DFT results

crystal; space group; system; theory; remark; result
wurtzite gallium(III) nitride; P63mc; (Zn_Ga + O_N) complex, in the q = 0 charge state; r2SCAN; such values missed their lab check, which had only other elements; "initial-state EB(defective) − EB(pristine) for Ga 2p, averaged over 3 atoms 2.5 Å from the defect center 0.36 eV; initial-state EB(defective) − EB(pristine) for Ga 2p, averaged over 2 atoms 3.8 Å from the defect center -0.15 eV; initial-state EB(defective) − EB(pristine) for Ga 2p, averaged over 2 atoms 4.0 Å from the defect center -0.15 eV"
beta-gallium(III) oxide; C2/m; (C_O + C_O) complex, charge state +2, at the O site coordinated by 3 Ga at 1.84–1.94 Å; r2SCAN; such values missed their lab check, which had only other elements; "initial-state Ga 2p core-level shift ΔEB with respect to the perfect crystal for the atom at 2.1 Å from the defect centre 1.24 eV; initial-state Ga 2p core-level shift ΔEB with respect to the perfect crystal for the atom at 2.5 Å from the defect centre 1.13 eV; initial-state Ga 2p ΔBE referenced to the defect-free host (1 atom, distance to defect center 2.7 Å, algebraic minimum over 2 nonequivalent sites at that distance) 1.06 eV; Ga 2p BE shift vs. defect-free bulk in the initial-state approximation (single atom 2.7 Å from the defect centre, higher-valued of 2 environments at this distance) 1.28 eV; initial-state Ga 2p ΔBE referenced to the defect-free host (1 atom, distance to defect center 3.4 Å, algebraic minimum over 2 nonequivalent sites at that distance) 0.95 eV; Ga 2p BE shift vs. defect-free bulk in the initial-state approximation (single atom 3.4 Å from the defect centre, higher-valued of 2 environments at this distance) 1.19 eV"